Simulation summary

compound; system; method; remark; 298 K enthalpy referenced to the isolated reactants [kJ mol⁻¹]
precomplex for the vapor-phase conversion of HfCl4 and B(OH)(OSiH3)2 into Hf(OB(OSiH3)2)Cl3 and HCl; "singlet; second reactant: a molecular model of boron's hydroxyl; surface modeled: silica"; PBE0-D3(BJ)//ωB97X-D3(BJ); not checked against measurements; -57.5
reactant-complex minimum on the gas-phase potential energy surface for Si(OCH3)3(CH2CH2CH3) + Si(OH)(OSiH3)3 → Si(OCH3)2(CH2CH2CH3)(OSi(OSiH3)3) + CH3OH; "singlet; second reactant: a molecular model of a lone silanol; surface modeled: silica"; ωB97M-V//ωB97X-D3(BJ); not checked against measurements; -54.5
pre-reaction complex of the gas-phase oxidative addition Rh(CH2CHCH2)(CO) + HCl → RhH(CH2CHCH2)Cl(CO); multiplicity = 1; PBE0-D3(BJ)//ωB97X-D3(BJ); not checked against measurements; -57.1
product adduct in the gas-phase ligand-exchange reaction of Al(CH3)2Cl with Al(C2H5)3 to give Al(C2H5)(CH3)2 and Al(C2H5)2Cl; multiplicity = 1; ωB97M-V//ωB97X-D3(BJ); not checked against measurements; -105.1
the product complex of the gas-phase reaction RuCp2 + Si(NH2)4 → Ru(NHSi(NH2)3)Cp + CpH; "singlet; second reactant: a molecular model of an amino group; surface modeled: silicon nitride"; r2SCAN-D4//ωB97X-D3(BJ); not checked against measurements; 136.6
intermediate complex in the gas-phase oxidative addition reaction of RhH(CO)3 with H2 yielding RhH3(CO)3; spin singlet, original and newly formed bonds coexisting; PW6B95-D3(BJ)//ωB97X-D3(BJ); not checked against measurements; 9.6
reactant complex (RC) for the insertion reaction SiH2Cl2 + SiH2 → SiH2ClSiH2Cl in the gas phase; multiplicity = 1; PBE0-D3(BJ)//ωB97X-D3(BJ); not checked against measurements; -102.4
intermediate of the gas-phase ligand exchange Rh(C2H4)2Cp + Al(CH3)3 → Rh(C2H4)2(CH3) + Al(CH3)2Cp; spin singlet, original and newly formed bonds coexisting; PBE0-D3(BJ)//ωB97X-D3(BJ); not checked against measurements; 28.6
entrance-channel complex of the gas-phase Al(CH3)2Cl + H → Al(CH3)2 + HCl abstraction; S = 1/2; ωB97M-V//ωB97X-D3(BJ); not checked against measurements; -30.9
product complex of the gas-phase reaction Zr(N(CH3)2)4 + cyclo[NHSiH2NHSiH2] → Zr(cyclo[NSiH2NHSiH2])(N(CH3)2)3 + HN(CH3)2; "singlet; second reactant: a molecular model of a silazane ring of two Si; surface modeled: silicon nitride"; r2SCAN-D4//ωB97X-D3(BJ); "not checked against measurements; a structure keeps a stray imaginary mode"; -88.0
reactant complex of the gas-phase abstraction MoHCp(CO)3 + H → MoCp(CO)3 + H2; S = 1/2; PBE0-D3(BJ)//ωB97X-D3(BJ); not checked against measurements; -1.2
Al(CH3)3···OH pre-reaction complex for gas-phase abstraction leading to Al(CH2)(CH3)2 + H2O; S = 1/2; r2SCAN-D4//ωB97X-D3(BJ); not checked against measurements; -235.9